The (0001) surface of Ti2Ag2O in P-3m1 was studied in r²SCAN, where its work function Φ equals 4.05 eV. The (211) surface of LaNiSn in Pnma (no spin) was studied in r²SCAN, where its work function Φ equals 3.47 eV. The (0001) surface plane of hexagonal AcPdP in P6_3/mmc, No. 194 was studied in r²SCAN, where its work function Φ equals 2.35 eV. The (001) surface plane of tetragonal RbPt2Ge2 in I4/mmm, No. 139 was studied in GGA-PBE, where its work function Φ equals 1.12 eV. The (110) surface plane of B2 TiRe was studied in GGA-PBE, where its work function Φ equals 4.63 eV. The (100) surface of CsNaPd4As4 in Amm2 was studied in r²SCAN, where its work function Φ equals 0.84 eV. Within r²SCAN, the (111) surface plane of orthorhombic W3B in Cmcm, No. 63 is found to have a work function Φ of 4.95 eV. Within r²SCAN, the (11-21) surface plane of hexagonal Hf3Nb2Ga3 in P6_3/mcm, No. 193 is found to have a work function Φ of 4.20 eV. Within r²SCAN, the (10-12) surface of PmPdAs in P63/mmc is found to have a work function Φ of 3.55 eV. Within r²SCAN, the (01-12) surface plane of SnMo6S8 Chevrel phase is found to have a work function Φ of 5.36 eV. The (001) surface plane of tetragonal HfTiGe2S2 in P4/nmm, No. 129 was studied in r²SCAN, where its work function Φ equals 4.61 eV. The (010) surface plane of orthorhombic Ca2CuSi2 in Cmcm, No. 63 was studied in r²SCAN, where its work function Φ equals 2.70 eV. The (100) surface plane of tetragonal PdTl2 in I4/mcm, No. 140 was studied in GGA-PBE, where its work function Φ equals 3.55 eV. The (211) surface plane of cubic Pa3Sc in Pm-3m, No. 221 was studied in GGA-PBE, where its work function Φ equals 3.41 eV. The (100) surface plane of tetragonal LaRh2As2 in P4/nmm, No. 129 was studied in GGA-PBE, where its work function Φ equals 3.93 eV. The (0001) surface plane of hexagonal Hf2Se in P6_3/mmc, No. 194 was studied in r2SCAN+rVV10, where its work function Φ equals 4.97 eV. Within r²SCAN, the (100) surface plane of orthorhombic TiAs2 in Pnnm, No. 58 is found to have a work function Φ of 4.45 eV. Within r2SCAN+rVV10, the (001) surface of Ta6Bi in P4/nmm is found to have a work function Φ of 4.28 eV. The (001) surface plane of tetragonal La2Th3N5 in I4/mmm, No. 139 was studied in r2SCAN+rVV10, where its work function Φ equals 2.36 eV. The (110) surface of Sr3Pb in Pm-3m was studied in GGA-PBE, where its work function Φ equals 2.09 eV. The (10-11) surface plane of hexagonal LaCu2 in P6/mmm, No. 191 was studied in r²SCAN, where its work function Φ equals 3.10 eV. Within r²SCAN, the (10-14) surface plane of rhombohedral La2ON in R-3m, No. 166 is found to have a work function Φ of 2.07 eV. Within r²SCAN, the (31-1) surface of Ba2Pd2Sn in C2/c is found to have a work function Φ of 2.77 eV. The (211) surface plane of cubic Os2TaAl in Fm-3m, No. 225 was studied in r²SCAN, where its work function Φ equals 4.28 eV. Within r2SCAN+rVV10, the (001) surface plane of tetragonal Ti2IrAu2 in I4/mmm, No. 139 is found to have a work function Φ of 4.26 eV. Within r²SCAN, the (001) surface plane of tetragonal Hf3Ru2Au4 in I4/mmm, No. 139 is found to have a work function Φ of 3.98 eV. Within r²SCAN, the (010) surface plane of orthorhombic NiO2 in Pnnm, No. 58 (NM calculation) is found to have a work function Φ of 7.74 eV. Within r²SCAN, the (12-32) surface plane of rhombohedral Ba12Ni7 in R-3m, No. 166 is found to have a work function Φ of 2.31 eV. The (100) surface plane of cubic ScPb in Fm-3m, No. 225 was studied in r2SCAN+rVV10, where its work function Φ equals 4.50 eV. The (001) surface plane of orthorhombic PdAu in Pmma, No. 51 was studied in r²SCAN, where its work function Φ equals 5.38 eV. The (100) surface plane of tetragonal VCr in P4/nmm, No. 129 (NM calculation) was studied in GGA-PBE, where its work function Φ equals 3.97 eV. The (010) surface plane of orthorhombic Ba2NiCu2N2 in Cmce, No. 64 (NM calculation) was studied in r²SCAN, where its work function Φ equals 1.96 eV.